{"compound": "alpha-PbO2-type germanium dioxide", "system": "palladium incorporated on the germanium sublattice, 1 out of 8", "method": "hybrid DFT (HSE06)", "substitutional energy [eV]": 4.4}
{"compound": "WSSe", "space_group": "P-6m2", "system": "nitrogen incorporated on the sulfur sublattice, 1 out of 8", "method": "r2SCAN+D3(BJ)", "lattice constant a [angstrom]": 3.216, "unit-cell parameter c [angstrom]": 12.69, "mean dopant-site bond length (CN = 3) [angstrom]": 2.021, "atomic volume change ΔΩ/Ω_0 [%]": -1.372}
{"compound": "CoBaSi", "space_group": "P4/nmm", "method": "DFT (r2SCAN)", "lattice constant a [angstrom]": 3.930, "unit-cell parameter c [angstrom]": 10.08, "mass density [g cm⁻³]": 4.785, "average nearest-neighbor distance ⟨d_NN⟩ [angstrom]": 2.602, "minimum atomic pair distance r_min [angstrom]": 2.249}
{"compound": "chalcopyrite CuBS2", "system": "rhodium incorporated on the copper sublattice, 1 out of 8", "method": "DFT-PBEsol", "substitutional energy [eV]": 1.4}